Simulation summary

Within DFT (PBEsol), Pb3W2N6 [I4/mmm] is found to have a density of states within about 0.4 eV of the Fermi energy of 0.110 states/eV per atom, an elastic stiffness c11 of 153.6 GPa, an elastic stiffness c12 of 162.2 GPa, an elastic stiffness c13 of 57.25 GPa, an elastic stiffness c33 of 131.3 GPa and an elastic stiffness c44 of 14.75 GPa.